Computed values

Calculations on trigonal BiMnPaO$_6$ [#149] with r2SCAN+U yield a Pa 6d electron count per atom (filled states) of 1.6, an occupied Pa 6d band center relative to the valence band maximum of -4.33 eV, a Pa 5f electron count per atom (filled states) of 1.5, an occupied Pa 5f band center relative to the valence band maximum of -3.04 eV, an O 2p electron count per atom (filled states) of 4.8 and an occupied O 2p band center relative to the valence band maximum of -3.41 eV. Calculations on Ta2NbSe2S4 [P3m1] with r2SCAN+rVV10 yield a Ta 5d electron count per atom (filled states) of 3.8, a Nb 4d electron count per atom (filled states) of 4.1, a mean energy of the filled niobium 4d states measured from the Fermi level of -2.82 eV, a Se 4p electron count per atom (filled states) of 4.3, a mean energy of the filled selenium 4p states measured from the Fermi level of -2.85 eV and a S 3p electron count per atom (filled states) of 4.4. Calculations on triclinic YPd$_7$Au$_4$ [#2] with r2SCAN yield an Y 4d electron count per atom (filled states) of 1.9, a mean energy of the filled yttrium 4d states measured from the Fermi level of -3.23 eV, a Pd 4d electron count per atom (filled states) of 9.4, a mean energy of the filled palladium 4d states measured from the Fermi level of -2.34 eV, an Au 5d electron count per atom (filled states) of 9.7 and a mean energy of the filled gold 5d states measured from the Fermi level of -4.21 eV. Calculations on orthorhombic Ba$_2$TeBr$_2$F [#72] with r2SCAN+rVV10 yield a Ba 5p electron count per atom (filled states) of 6.0, a mean energy of the filled barium 5p states measured from the Fermi level of -12.82 eV, a Te 5s electron count per atom (filled states) of 1.9, a mean energy of the filled tellurium 5s states measured from the Fermi level of -10.19 eV, a Te 5p electron count per atom (filled states) of 4.7 and a mean energy of the filled tellurium 5p states measured from the Fermi level of -1.60 eV.